DFT results

Formula, Symmetry, Case, Theory, Remark, Result
W2Rh9Ga, P4/mmm, "tungsten-site zirconium, 1 in 8", GAM, doubtful: it includes the strain energy of another functional's geometry, substitutional energy -1.63 eV
Cs4Cu2SbBi, Amm2, "Zn substituting for Cu, 1 in 8", r2SCAN+rVV10, -, substitutional energy 0.21 eV
majindeite (Mg2Mo3O8), -, "molybdenum-site strontium, 1 in 6", mBEEF, doubtful: the reference from which the result counts may be unsound, substitutional energy 1.13 eV
Y3PtGa3Sn2, P31m, "neutral tin vacancy, 27-atom cell", HSE06, -, average DOS within approximately ±0.4 eV of the Fermi level 0.368 states/eV per atom
Fe3Pt2Ni, P4/mmm, -, PET-OMat-S (machine-learned potential), -, incompressibility 103 GPa
Cd5ZnSe5Te, P1, -, r2SCAN, -, a 4.339 Å; unit cell dimension b 7.082 Å; c lattice constant 11.47 Å
CoPt4 (110) surface, I4/m, 12.9 Å film, PBEsol, -, work function φ 5.34 eV
Y8P3Se4S, R-3m, "neutral yttrium vacancy (next to 2 P, 1 S and 3 Se), 32-atom cell, from the pure elements", PET-OMat-S (machine-learned potential), -, E_form 2.22 eV